DFT results

* amorphous InGaZnO4 (cooled at 3 K/ps), O atom (bonded to 1 In and 2 Ga; 3.22 Å from the defect) at an O vacancy (charge 0; the missing O was bonded to 2 In and 1 Zn; nearest metals Zn at 1.6 Å, In at 1.9 Å, In at 1.9 Å, Ga at 3.3 Å and Zn at 3.6 Å): DFT-r2SCAN (remark: not checked against measurements; a learned potential made the glass; with the core hole its sign may differ) initial-state contribution to the O 1s binding energy shift from the average over O atoms in the defect-free film -0.27 eV, initial-state oxygen 1s core-electron binding energy minus that of the same atom without the defect -0.04 eV
* amorphous oxide of In and Zn in the atomic ratio 1:3, O atom (bonded to 1 In and 3 Zn; 2.87 Å from the defect) at an O vacancy (charge +2; the missing O was bonded to 1 In and 3 Zn; nearest metals In at 2.1 Å, Zn at 2.3 Å, Zn at 2.7 Å, Zn at 3.1 Å and Zn at 3.2 Å): DFT-r2SCAN (remark: not checked against measurements; a learned potential made the glass; without the cell's charged background, about 0.2 eV higher per unit of positive charge; with the core hole its sign may differ) initial-state contribution to the O 1s binding energy shift from the average over O atoms in the defect-free film 0.27 eV, initial-state oxygen 1s core-electron binding energy minus that of the same atom without the defect 0.33 eV
* amorphous In-Ga-Zn oxide (In:Ga:Zn = 1:1:2), O atom (bonded to 2 In and 2 Zn; 3.63 Å from the defect) at interstitial H (charge -1; as a hydroxyl; nearest metals Ga at 2.5 Å, Zn at 2.8 Å, In at 2.9 Å, Ga at 3.0 Å and Zn at 3.3 Å): DFT-r2SCAN (remark: not checked against measurements; a learned potential made the glass; metals trap two of the electrons, and in HSE06 such forms are almost never as stable as charge +1; includes a lasting rearrangement of the glass; without the cell's charged background, about 0.2 eV higher per unit of positive charge; with the core hole its sign may differ) initial-state contribution to the O 1s binding energy shift from the average over O atoms in the defect-free film 0.05 eV, initial-state oxygen 1s core-electron binding energy minus that of the same atom without the defect 0.24 eV
* amorphous indium gallium zinc oxide with an atomic ratio of In:Ga:Zn = 2:1:2, O atom (bonded to 3 In; 2.99 Å from the defect) at interstitial H (charge -1; as H on metal; nearest metals Zn at 1.7 Å, In at 1.8 Å, In at 2.4 Å, In at 3.1 Å and Zn at 3.6 Å): DFT-r2SCAN (remark: not checked against measurements; a learned potential made the glass; usually not the lowest form at this charge; without the cell's charged background, about 0.2 eV higher per unit of positive charge; with the core hole its sign may differ) initial-state contribution to the O 1s binding energy shift from the average over O atoms in the defect-free film -0.09 eV, initial-state oxygen 1s core-electron binding energy minus that of the same atom without the defect 0.07 eV